Calculated properties

- CaMn2O3 [Cmmm]: GGA-PBEsol longitudinal speed of sound in a polycrystal 6.606 km/s, transverse speed of sound in a polycrystal 3.836 km/s, elastic Debye temperature 559.1 K